[PBEsol, with independent particles] ScRu2B3 in Cmcm, gap: HSE06: thickness for an optical density of 3 at 193 nm = 54 nm, film's refractive index n at 193 nm = 1.92, film's extinction coefficient k at 193 nm = 1.97
[r2SCAN, with independent particles] LiRuO2 in Pnnm, gap: HSE06: thickness for an optical density of 3 at 193 nm = 66 nm, film's refractive index n at 193 nm = 2.39, film's extinction coefficient k at 193 nm = 1.57
[r2SCAN, with independent particles] Ni6Si2B in P-62m, gap: HSE06: thickness for an optical density of 3 at 193 nm = 49 nm, film's refractive index n at 193 nm = 2.13, film's extinction coefficient k at 193 nm = 2.12
[r2SCAN, with independent particles] fluorite-type CoSi2 in Fm-3m, gap: HSE06: thickness for an optical density of 3 at 193 nm = 33 nm, film's refractive index n at 193 nm = 2.76, film's extinction coefficient k at 193 nm = 3.03
[r2SCAN, with independent particles] Sr2RhO3 in Immm, gap: own: thickness for an optical density of 3 at 193 nm = 76 nm, film's refractive index n at 193 nm = 2.19, film's extinction coefficient k at 193 nm = 1.38
[r2SCAN, with independent particles] YPt4 in Imma, gap: HSE06: thickness for an optical density of 3 at 193 nm = 52 nm, film's refractive index n at 193 nm = 1.58, film's extinction coefficient k at 193 nm = 2.08
[r2SCAN, with independent particles] V5Cr in Cmmm, gap: HSE06: thickness for an optical density of 3 at 193 nm = 52 nm, film's refractive index n at 193 nm = 0.62, film's extinction coefficient k at 193 nm = 2.24
[r2SCAN, with independent particles] PrPtIn in P-62m, gap: HSE06: thickness for an optical density of 3 at 193 nm = 62 nm, film's refractive index n at 193 nm = 1.20, film's extinction coefficient k at 193 nm = 1.80